First-principles data

Within r²SCAN, BaGa2H [P3m1] is found to have a mass density of 5.35 g/cc, an E_hull (compound itself excluded from the hull) of 77 meV atom⁻¹, a cohesive energy of 3.00 eV per atom and a density of states at the Fermi level of 0.08 per eV per atom. the palladium telluride Pd2Te [Pnma] was studied in r²SCAN, where its mass density equals 9.89 g/cc, its E_hull (compound itself excluded from the hull) equals 30 meV atom⁻¹, its cohesive energy equals 3.80 eV per atom and its density of states at the Fermi level equals 0.49 per eV per atom. Within r²SCAN, the Ba-Zn-Ga compound Ba2ZnGa7 [P-4m2] is found to have a mass density of 6.21 g/cc, an E_hull (compound itself excluded from the hull) of 1 meV atom⁻¹, a cohesive energy of 3.03 eV per atom and a density of states at the Fermi level of 0.31 per eV per atom. Within r2SCAN+rVV10, the rubidium sodium arsenide RbNa2As [Fm-3m] is found to have a mass density of 3.32 g/cc, an E_hull (compound itself excluded from the hull) of 31 meV atom⁻¹ and a cohesive energy of 2.02 eV per atom. the indium tin tantalum oxide InSnTaO6 [P312] was studied in r²SCAN, where its mass density equals 7.96 g/cc, its E_hull (compound itself excluded from the hull) equals 125 meV atom⁻¹ and its cohesive energy equals 5.66 eV per atom. Measurements on Ni3N (hexagonal, P6322) find a density of 7.66 g/cm³. epsilon-Ni3N was studied in r²SCAN, where its mass density equals 8.22 g/cc, its E_hull (compound itself excluded from the hull) equals 31 meV atom⁻¹, its cohesive energy equals 4.66 eV per atom and its density of states at the Fermi level equals 0.53 per eV per atom. Within r²SCAN, ordered Sr0.5Ca0.5O2 [C2] is found to have a mass density of 3.83 g/cc, an E_hull (compound itself excluded from the hull) of 18 meV atom⁻¹ and a cohesive energy of 4.65 eV per atom. In experiments on Li2C2 (Immm), the density is 1.3 g/cm³ (orthorhombic). Within r2SCAN+rVV10, Li2C2 [Immm] is found to have a mass density of 1.36 g/cc, an E_hull (compound itself excluded from the hull) of 20 meV atom⁻¹ and a cohesive energy of 4.73 eV per atom. Within r²SCAN, HfB2O5 [P3_1] is found to have a mass density of 6.93 g/cc, an E_hull (compound itself excluded from the hull) of 83 meV atom⁻¹ and a cohesive energy of 7.06 eV per atom. Within r²SCAN, TlPbZrTaO6 [Pmn21] is found to have a mass density of 9.31 g/cc, an E_hull (compound itself excluded from the hull) of 29 meV atom⁻¹ and a cohesive energy of 6.15 eV per atom. Within r²SCAN, the barium rhenium oxide BaRe2O6 [Pbam] is found to have a mass density of 8.34 g/cc, an E_hull (compound itself excluded from the hull) of 34 meV atom⁻¹, a cohesive energy of 5.84 eV per atom and a density of states at the Fermi level of 0.20 per eV per atom. the cesium yttrium magnesium sulfide CsYMgS3 [Cmcm] was studied in r2SCAN+rVV10, where its mass density equals 3.39 g/cc, its E_hull (compound itself excluded from the hull) equals 39 meV atom⁻¹ and its cohesive energy equals 4.67 eV per atom.